DFT results

With r²SCAN, we obtain for orthorhombic NiZn2Al in Pmmn, orthorhombic a Ni 3d projected DOS at the Fermi level (states/eV per Ni atom) of 0.39, a Zn 3d projected DOS at the Fermi level (states/eV per Zn atom) of 0.011 and an Al 3p projected DOS at the Fermi level (states/eV per Al atom) of 0.36.
With r²SCAN, we obtain for tetragonal TiV5Ga2 in P-4m2, tetragonal an interband part of Im ε(ω) at a photon energy of 3 eV of 18 and an interband part of Im ε(ω) at a photon energy of 5 eV of 10.